First-principles data

polar o-phase (Pca21) ZrO2 (111) film with 2 layers of metal ions and vacuum on both sides, spontaneous polarization along c, positive termination gains 1 F⁻ and negative termination has 1 O swapped for F, both per 46 Å²
functional: one-shot HSE06 on r2SCAN+rVV10 orbitals and geometries
remark: this method missed its lab check; the k-mesh can miss a band edge
bulk-referenced ionization potential of the positively polarized surface: 8.52 eV
ionization energy from the bulk VBM at the negative polar surface: 7.96 eV